DFT results

Er-Fe-Sn compound ErFe5Sn (Pnma) by GGA-PBE => formation energy -0.11 eV atom⁻¹
B2NP (P-6m2) by MACE-MPA-0 (machine-learned potential) (remark: doubtful: it includes the strain energy of another functional's geometry) => formation energy 0.08 eV atom⁻¹
MnNi2Sb (P42/mmc) by GGA-PBEsol (remark: not the ground state; doubtful: it includes the strain energy of another functional's geometry) => formation energy 0.10 eV atom⁻¹
TiSn2S3Se3 (P3m1) by LDA (remark: doubtful: it includes the strain energy of another functional's geometry) => formation energy -0.76 eV atom⁻¹
magnesium copper sulfide (MgCu4S5) (I-4) by PET-MAD-S 1.6 (machine-learned potential) => formation energy -0.52 eV atom⁻¹
tantalum tungsten nitride (TaWN2) (P-6m2) by PET-OMat-S (machine-learned potential) => formation energy -0.69 eV atom⁻¹
GaAl2BN4 (P-6m2) by r2SCAN+D4 (remark: doubtful: it includes the strain energy of another functional's geometry) => formation energy -0.55 eV atom⁻¹
LiIn (Pm-3m) by PET-OMat-S (machine-learned potential) => formation energy -0.31 eV atom⁻¹
W2NbCN2 (Pm) by GGA-PBEsol => formation energy -0.52 eV atom⁻¹
BaZrO2Se (P4/mmm) by GGA-PBEsol => formation energy -2.55 eV atom⁻¹
ordered Sn0.375Ge0.625 (P3m1) by GGA-PBEsol => formation energy 0.05 eV atom⁻¹
CdIn2GeO6 (R3) by MS2 (remark: doubtful: it includes the strain energy of another functional's geometry) => formation energy -1.63 eV atom⁻¹